Computed values

We ran r²SCAN on Sb substituting for As (site 1 of 3) in Al6PAs5 (C222) (1 in 10) and found that its cell parameter a is 5.690 Å, its unit-cell edge length b is 17.02 Å, its lattice parameter c is 5.689 Å, its ⟨dNN⟩ (dopant site, 4-fold coordination) is 2.601 Å and its atomic volume change ΔΩ/Ω0 is 2.182 %.